At the optB86b-vdW on r2SCAN geometries level, Cu migration by the vacancy mechanism in ZrN in Fm-3m (on N's site, paired with a vacancy of N, rich limits set by the pure elements or spontaneous vacancies, ignoring other compounds) (remark: the same calculation in r2SCAN missed its lab check; diffusion in real samples may be far faster) shows a Zr-rich activation energy for diffusion via equilibrium vacancies of 3.00 eV and a N-rich activation energy for diffusion via equilibrium vacancies of 5.82 eV.
According to r2SCAN+rVV10, an isolated ZrO2(111) slab of 4 cation planes built from the cubic P-43m phase (bare, held to its symmetry) (remark: not checked against measurements; keeps its phase only while its symmetry is held) has an average bond length of 3-fold coordinated O at the surface with the lower vacuum level of 2.23 Å, an average Bader charge of 3-fold cation-coordinated oxygen at the lower-vacuum-level surface of -1.34 e, an average bond length of 4-fold coordinated O at the surface with the lower vacuum level of 2.20 Å and an average Bader charge of 4-fold cation-coordinated oxygen at the lower-vacuum-level surface of -1.34 e.